* ScCsMo<sub>2</sub>O<sub>8</sub> (P-3m1, no. 164): MACE-MPA-0 (machine-learned potential) elastic modulus C<sub>44</sub> 13.63 GPa, Poisson's ratio ν<sub>H</sub> in the Hill approximation 0.215, longitudinal sound speed in the polycrystalline material 3.718 km/s, isotropic aggregate V<sub>S</sub> 2.241 km/s, θ<sub>D</sub> from elastic constants 265.4 K
* V<sub>6</sub>NiBi<sub>2</sub> (P-62m, no. 189): PET-OMat-S (machine-learned potential) elastic modulus C<sub>44</sub> 35.16 GPa, Poisson's ratio ν<sub>H</sub> in the Hill approximation 0.354, longitudinal sound speed in the polycrystalline material 4.115 km/s, isotropic aggregate V<sub>S</sub> 1.954 km/s, θ<sub>D</sub> from elastic constants 256.9 K
* TaNi<sub>7</sub> (P-6m2, no. 187): DFT (r2SCAN) elastic modulus C<sub>44</sub> 68.97 GPa, Poisson's ratio ν<sub>H</sub> in the Hill approximation 0.337, longitudinal sound speed in the polycrystalline material 5.628 km/s, isotropic aggregate V<sub>S</sub> 2.792 km/s, θ<sub>D</sub> from elastic constants 416.5 K
* BiGaWO6 (#149): PET-OMAD-S+D3(BJ) (machine-learned potential) elastic modulus C<sub>44</sub> 68.14 GPa, Poisson's ratio ν<sub>H</sub> in the Hill approximation 0.310, longitudinal sound speed in the polycrystalline material 5.182 km/s, isotropic aggregate V<sub>S</sub> 2.719 km/s, θ<sub>D</sub> from elastic constants 390.7 K
* PbZrN<sub>2</sub> (R-3m, no. 166): SevenNet-0 (machine-learned potential) elastic modulus C<sub>44</sub> 31.51 GPa, Poisson's ratio ν<sub>H</sub> in the Hill approximation 0.350, longitudinal sound speed in the polycrystalline material 4.962 km/s, isotropic aggregate V<sub>S</sub> 2.380 km/s, θ<sub>D</sub> from elastic constants 321.5 K
* Na<sub>3</sub>Ag<sub>3</sub>Bi<sub>2</sub> (R-3m, no. 166): DFT (PBEsol) elastic modulus C<sub>44</sub> 9.45 GPa, Poisson's ratio ν<sub>H</sub> in the Hill approximation 0.298, longitudinal sound speed in the polycrystalline material 2.621 km/s, isotropic aggregate V<sub>S</sub> 1.407 km/s, θ<sub>D</sub> from elastic constants 158.5 K, median of the energy distribution of optical transitions 1.583 eV
* NaCdF<sub>3</sub> (R3c, no. 161): PET-MAD-S 1.6 (machine-learned potential) elastic modulus C<sub>44</sub> 25.50 GPa, Poisson's ratio ν<sub>H</sub> in the Hill approximation 0.335, longitudinal sound speed in the polycrystalline material 4.313 km/s, isotropic aggregate V<sub>S</sub> 2.147 km/s, θ<sub>D</sub> from elastic constants 296.4 K
* TiCu2Al (P4/mmm): MACE-MPA-0 (machine-learned potential) elastic modulus C<sub>44</sub> 96.65 GPa, Poisson's ratio ν<sub>H</sub> in the Hill approximation 0.317, longitudinal sound speed in the polycrystalline material 5.822 km/s, isotropic aggregate V<sub>S</sub> 3.014 km/s, θ<sub>D</sub> from elastic constants 420.0 K